Calculated properties

Q: What does r2SCAN give for La2Y2Co (C2/m)?
A: The Co atomic magnetic moment μ(Co) is 0.10 Bohr magnetons.

Task: estimate the r2SCAN result for CrPd5Cu2 (Pbam).
Answer: Cr atomic magnetic moment μ(Cr) 3.13 Bohr magnetons

Q: What does r2SCAN give for MgAuF6 (R-3)?
A: The Au atomic magnetic moment μ(Au) is 0.42 Bohr magnetons.

Task: estimate the r2SCAN result for YMg3Ni7Rh (R3m).
Answer: Rh atomic magnetic moment μ(Rh) 0.18 Bohr magnetons

Q: What does r²SCAN+U give for Na3Sc3VO8 (R-3m)?
A: The V atomic magnetic moment μ(V) is 0.82 Bohr magnetons.

Task: estimate the r²SCAN+rVV10 result for C12H10CuN4O11 (P-1).
Answer: Cu atomic magnetic moment μ(Cu) 0.67 Bohr magnetons

Task: estimate the r2SCAN result for TiV2Pt9 (P4/mmm).
Answer: Ti atomic magnetic moment μ(Ti) 0.05 Bohr magnetons and V atomic magnetic moment μ(V) 1.74 Bohr magnetons

Task: estimate the r²SCAN+rVV10 result for C12H36Br2P4Tc (I-42m).
Answer: Tc atomic magnetic moment μ(Tc) 0.65 Bohr magnetons and Br atomic magnetic moment μ(Br) 0.03 Bohr magnetons

Task: estimate the r²SCAN+U+rVV10 result for RbIn2TiBr6 (P-1).
Answer: Ti atomic magnetic moment μ(Ti) 0.88 Bohr magnetons

Task: estimate the r²SCAN+rVV10 result for C4H14F4N2O2V (P-1).
Answer: V atomic magnetic moment μ(V) 0.72 Bohr magnetons

Task: estimate the r²SCAN+U result for Pu2O(PO4)2 (C2221).
Answer: Pu atomic magnetic moment μ(Pu) 3.42 Bohr magnetons

Q: What does r²SCAN+U give for Mg30ZnCoO32 (P4/mmm)?
A: The Co atomic magnetic moment μ(Co) is 2.60 Bohr magnetons.

Q: What does r²SCAN+U give for Np2O2Br5 (C2/m)?
A: The Np atomic magnetic moment μ(Np) is 2.22 Bohr magnetons and the O atomic magnetic moment μ(O) is -0.15 Bohr magnetons.

Q: What does r2SCAN give for CuCr4VSe8 (F-43m)?
A: The Cu atomic magnetic moment μ(Cu) is -0.11 Bohr magnetons, the Cr atomic magnetic moment μ(Cr) is 2.96 Bohr magnetons and the V atomic magnetic moment μ(V) is 1.96 Bohr magnetons.

Task: estimate the r2SCAN result for FeNi6Al3 (P21/m).
Answer: Fe atomic magnetic moment μ(Fe) 3.09 Bohr magnetons

Task: estimate the r²SCAN+rVV10 result for Cs3Eu4Cl12 (Im-3).
Answer: Eu atomic magnetic moment μ(Eu) 6.65 Bohr magnetons